Calculated properties

Rh2NiTe4 in C2/m | r2SCAN | number of 3d electrons per nickel atom in filled states: 8.9 | normalized first moment of the occupied Ni 3d projected density of states about EF: -2.04 eV | number of 4d electrons per rhodium atom in filled states: 8.4 | normalized first moment of the occupied Rh 4d projected density of states about EF: -2.82 eV | number of 5s electrons per tellurium atom in filled states: 1.8 | normalized first moment of the occupied Te 5s projected density of states about EF: -12.08 eV
Fr3S2O8 in C2/m | r2SCAN | volume magnetization μ0M: 0.043 T